Within PBEsol+DMFT at 600 K with a fixed double counting, paramagnetic, CoSn₂ [No. 140] (double counting: fixed, bands: pbesol, kelvin: 600) is found to have a paramagnet's gap by DMFT of 0.0 eV, a mass enhancement by DMFT of 1.38, an electronic heat capacity coefficient γ by DMFT, per formula unit of 5.1 mJ/(mol K²), a paramagnet's largest lasting local moment along one axis by DMFT of 0.18 μB and a largest instantaneous local moment along one axis by DMFT of 1.40 μB.
Within r²SCAN+U, InAl₂TiO₆ [No. 148] is found to have a volume of 12 Å³ per atom.
Within DFT-r2SCAN, Ti₄MnInGaAl [No. 47] is found to have a largest atomic moment of 3.65 μB, a magnetisation of 0.04 T, a size of the spin polarisation at Fermi level of 43 % and a lead of parallel spins over the best other order of 23 meV per magnetic atom.
FeRh₃Bi₈ [No. 8] (double counting: fixed, bands: r2scan, kelvin: 600) was studied in r²SCAN+DMFT at 600 K with a fixed double counting, paramagnetic, where its paramagnet's gap by DMFT equals 0.0 eV, its paramagnet's largest lasting local moment along one axis by DMFT equals 1.40 μB and its largest instantaneous local moment along one axis by DMFT equals 2.06 μB.
CdSnGeSb₂ [No. 74] was studied in r²SCAN+rVV10, where its formation energy equals 0.0 eV per atom.
Mo₃Co₄ZnGe₄ [No. 121] was studied in r²SCAN+rVV10, where its shear modulus equals 97 GPa and its Young's modulus equals 250 GPa.
Within DFT-r2SCAN, Zr₃MnCo₂O [No. 227] is found to have a shear modulus of 88 GPa and a Young's modulus of 224 GPa.
AlTiSe3 [P212121] was studied in r²SCAN+U+rVV10, where its volume equals 23 Å³ per atom.
Al₂V₃S₆ [No. 163] was studied in DFT-r2SCAN, where its largest atomic moment equals 2.30 μB, its magnetisation equals 0.00 T and its lead of parallel spins over the best other order equals -170 meV per magnetic atom.
Within DFT-r2SCAN, Sr3AlWN5 [C2/c] is found to have a formation energy of -1.2 eV per atom.
BaZrSe₃ [No. 62] (element: Se) was studied in DFT-r2SCAN, where its mean screening shift of Se 3d5/2 equals 0.54 eV.
Within DFT-r2SCAN, Mn₂MoN₃ [No. 8] is found to have a shear modulus of 45 GPa and a Young's modulus of 121 GPa.
Within DFT-r2SCAN, La₁₁CoNiSb₁₀Te [No. 1] (remark: the magnetic order is undecided) is found to have a largest atomic moment of 1.81 μB, a magnetisation of 0.02 T, a size of the spin polarisation at Fermi level of 16 % and a lead of parallel spins over the best other order of 0.0 meV per magnetic atom.
the Cs₃Au₃Bi₂ (101̄) surface [No. 11] was studied in DFT-r2SCAN, where its surface energy equals 0.2 J/m².
Within HSE06, with r²SCAN's spin-orbit correction, AgZn2AlTe4 [I-42m] (light: 638, lifetime: 1, gap: HSE06, bands: semilocal) is found to have a computed band gap in the cell of 1.87 eV.
Within r²SCAN+rVV10, InNbF8 [P422] is found to have a density of 5.06 g/cm³, an energy above competing phases of 73 meV/atom and a cohesive energy of 4.73 eV/atom.
Ga₂CrO₅ [No. 10] was studied in r²SCAN+U+rVV10, where its formation energy equals -2.1 eV per atom.
Within rev-vdW-DF2, La₂SI₂ [No. 166] is found to have a magnetic moment of 0.0 μB per atom.
LaCu₃AlTc₃O₁₂ [No. 148] was studied in r²SCAN+U, where its magnetisation with spins free to turn equals 0.11 T and its net moment per magnetic atom with spins free to turn equals 0.34 μB.
Within r²SCAN+rVV10, Zn₃SnSe₅ [No. 6] is found to have a volume of 24 Å³ per atom.
Within DFT-r2SCAN, MnInGaAlO₆ [No. 1] is found to have a formation energy of -2.3 eV per atom.
Within DFT-r2SCAN, Pd₉Te [No. 129] is found to have a density of 11.53 g/cm³, an energy above competing phases of 46 meV/atom, a cohesive energy of 4.00 eV/atom and a states at Fermi level of 1.09 per eV per atom.
CuHgFeS3 [C2] was studied in DFT-r2SCAN, where its shear modulus equals 20 GPa and its Young's modulus equals 56 GPa.
K₄Ti₂ZnAs₄ [No. 111] was studied in DFT-r2SCAN, where its volume equals 27 Å³ per atom.
Li₂Fe₃N₃ [No. 8] was studied in DFT-r2SCAN, where its formation energy equals -0.2 eV per atom.
Within r²SCAN+rVV10, NiPtS₂ [No. 131] is found to have a volume of 17 Å³ per atom.
Co12Pd4N3 [I4/mmm] was studied in DFT-r2SCAN, where its bulk modulus equals 208 GPa.
TiAg₂ [No. 164] was studied in r²SCAN+D4, where its largest atomic moment equals 0.40 μB, its magnetisation equals 0.00 T, its size of the spin polarisation at Fermi level equals 0.00 % and its lead of parallel spins over the best other order equals -10 meV per magnetic atom.
Within DFT-r2SCAN, Ba₄TiTa₃O₁₂ [No. 229] is found to have a shear modulus of 104 GPa and a Young's modulus of 258 GPa.
GaAlTeSe2 [Cc] was studied in rev-vdW-DF2, where its volume equals 27 Å³ per atom.
Within DFT-r2SCAN, the Fe₃B₄ (101) surface [No. 71] is found to have a surface energy of 2.0 J/m².
Ti₄Cu₂O [No. 227] was studied in DFT-r2SCAN (remark: the magnetic order is undecided), where its magnetic moment equals 0.3 μB per atom.